oxygen vacancy with an added fluorine atom near the interface of monoclinic HfO2(001) deposited on amorphous SiO2, 0.7 Å inside the m-HfO2 layer, measured from interface 1
functional: r²SCAN
remark: one site in one model; its rebonding leaves an atom further out short of a bond; the same calculation in HSE06 missed its lab check
height of the +1/-1 charge-state transition level above the valence band maximum of monoclinic HfO2: 3.99 eV